DFT results

Formula & Symmetry & Case & Functional & Remark & Result & observed \\
\hline
monoclinic IrSbTe & P2$_1$/c & - & mBEEF & - & heat of formation -0.50 eV per atom & - \\
Ag3CuS2 & I41/a & -1.6% biaxial strain in the (001) plane & DD-r2SCANH & doubtful & imaginary refractive index (589 nm) 0.177 & - \\
NaLi2Rh3Te6 & R-3 & - & DFT-PBEsol & - & heat of formation -0.58 eV per atom & - \\
tetragonal Ni$_3$Ti$_5$ & P4/mmm & - & DFT-PBEsol & - & computed bandgap 0.00 eV & - \\
cubic N$_{12}$P$_6$SZn$_4$ & I$\bar{4}$3m & uniaxial [111] strain of -4.5% & GLLB-SC & - & computed bandgap 6.70 eV & - \\
monoclinic Co$_2$CuNi & P2$_1$/m & - & PET-OMat-S (machine-learned potential) & - & average volume per atom 11.1 Å3/atom & - \\
tetragonal Cr$_8$Ru & I4/mmm & - & DFT-r2SCAN & doubtful: a missing or small moment may come from starting with too little spin, or none & heat of formation 0.29 eV per atom & - \\
monoclinic Ag$_2$InSn$_4$ & C2/m & in the unit cell of PdAg$_2$Sn$_4$ & DFT-r2SCAN & - & near-Fermi-level density of states (DOS, window half-width ≈ 0.2 eV) 0.379 states/eV per atom & - \\
monoclinic CrPt$_2$ & Cm & - & DFT-PBEsol & doubtful & total magnetic moment per atom 0.08 μ_B/atom & - \\
Ti3WAlCo & Amm2 & - & PET-OMat-S (machine-learned potential) & - & Hill shear modulus 60.38 GPa; Hill-averaged Young's modulus 158.2 GPa; Poisson's ratio (Voigt–Reuss–Hill average) 0.310; isotropic aggregate V$_P$ 5.404 km/s; transverse sound velocity v$_t$ of the polycrystalline aggregate 2.836 km/s; elastic-constant Debye temperature T$_D$ 380.9 K & - \\
InAlO3 & R3c & -0.5% biaxial strain in the (0001) plane & DFT-r2SCAN & - & unit cell dimension a 5.116 Å; c lattice constant 13.38 Å; calculated density 6.236 g/cm^3; avg. NN distance r$_{NN}$ 1.924 Å; shortest In–neighbor distance in the first coordination shell 2.097 Å; largest In–ligand distance in the first coordination shell 2.271 Å & - \\
cubic Cl$_6$Cs$_2$CuIr & Fm$\bar{3}$m & - & SevenNet-l3i5 (machine-learned potential) & - & heat of formation -1.06 eV per atom & - \\
HgZn4S3Se2 & Imm2 & - & DFT-PBEsol & - & lowest zone-center optical phonon frequency (negative if imaginary) 27.82 cm⁻¹ & - \\
trigonal zinc(II) sulfide & P3m1 & external pressure of 4 GPa & DFT-HSE06 & - & unit cell dimension a 3.775 Å; c lattice constant 67.83 Å; calculated density 4.253 g/cm^3; avg. NN distance r$_{NN}$ 2.312 Å; shortest S–neighbor distance in the first coordination shell 2.311 Å; largest S–ligand distance in the first coordination shell 2.315 Å & ZnS (phase not stated) at ambient pressure: density = 4.08 g/cm³ (CVD material) \\
Mn5In & Cmmm & -1% uniaxial strain along [010] & DFT-PBEsol & - & unit cell dimension a 3.846 Å; b-axis lattice constant 9.978 Å; c lattice constant 3.836 Å; calculated density 8.788 g/cm^3; avg. NN distance r$_{NN}$ 2.413 Å; shortest Mn–neighbor distance in the first coordination shell 2.277 Å & - \\
orthorhombic InLuS$_3$ & Cmc2$_1$ & - & PET-OMAD-S+D3(BJ) (machine-learned potential) & - & heat of formation -1.29 eV per atom & - \\
tetragonal CrN$_2$TiW$_2$ & P4mm & - & MACE-MPA-0 (machine-learned potential) & - & bulk modulus B 281 GPa & - \\
hexagonal Co$_6$CrV & P$\bar{6}$m2 & - & DFT-PBEsol & - & stiffness matrix element C33 571.1 GPa; stiffness matrix element C44 131.3 GPa; Poisson's ratio (Voigt–Reuss–Hill average) 0.269; isotropic aggregate V$_P$ 7.341 km/s; transverse sound velocity v$_t$ of the polycrystalline aggregate 4.127 km/s; elastic-constant Debye temperature T$_D$ 629.5 K & - \\
trigonal MoP$_2$V & P$\bar{3}$m1 & - & MS2 & doubtful: it includes the strain energy of another functional's geometry & energy relative to the P63/mmc ordering 32.94 meV per atom & - \\
tetragonal MnPd$_3$Zr$_4$ & P4/mmm & - & PET-OMat-S (machine-learned potential) & without LO-TO splitting & highest optical phonon frequency at Γ 229 cm⁻¹ & - \\
tetragonal Cd$_2$MgO$_5$Zn$_2$ & I$\bar{4}$m2 & - & DFT-r2SCAN & - & hole effective mass (harmonic mean over directions) 0.544 mₑ; median optical transition energy 6.330 eV & - \\
trigonal ordered In$_{0.5}$Sc$_{0.5}$N & P$\bar{3}$m1 & - & r2SCAN+rVV10 & - & stiffness matrix element C33 253.4 GPa; stiffness matrix element C44 106.2 GPa; Poisson's ratio (Voigt–Reuss–Hill average) 0.325; isotropic aggregate V$_P$ 6.686 km/s; transverse sound velocity v$_t$ of the polycrystalline aggregate 3.404 km/s; elastic-constant Debye temperature T$_D$ 470.7 K & - \\
triclinic AgInMgSSe$_2$ & P1 & ordering with P1 symmetry, 56% of pairs unlike & DFT-r2SCAN & doubtful & hole effective mass (harmonic mean over directions) 0.968 mₑ & - \\
orthorhombic O$_3$SnZr & Amm2 & +1% biaxial strain parallel to (010) & DFT-HSE06 & - & largest O–ligand distance in the first coordination shell 2.266 Å; out-of-plane strain ε$_⊥$ for the (010) orientation -0.756 % & - \\